Simulation summary

Q: What does r²SCAN+rVV10 with HSE06 band edges give for Ti<sub>5</sub>Te<sub>4</sub>(110) on tetragonal germanium dioxide (100) (remark: this method failed a lab check: a barrier's change between two metals on one substrate)?
A: The electron barrier is -0.0325 eV and the hole barrier is 3.78 eV.

Task: estimate the r²SCAN+rVV10 with HSE06 band edges result for bismuth(01-12) on tin dioxide (110) (remark: this method failed a lab check: a barrier's change between two metals on one substrate).
Answer: electron barrier -0.242 eV and hole barrier 3.10 eV

Q: What does r²SCAN+rVV10 with HSE06 band edges give for platinum(111) on indium fluoride (0001) (remark: this method failed a lab check: a barrier's change between two metals on one substrate)?
A: The electron barrier is 1.71 eV and the hole barrier is 4.73 eV.

Task: estimate the r²SCAN with HSE06 band edges result for GdSi on CdSe(000-1) (remark: this method failed a lab check: a barrier's change between two contacts on one III–V crystal; this method failed a lab check: a barrier's change between two nitrides or other such compounds on Si or Ge; 4f levels left out).
Answer: electron barrier -0.0985 eV and hole barrier 1.51 eV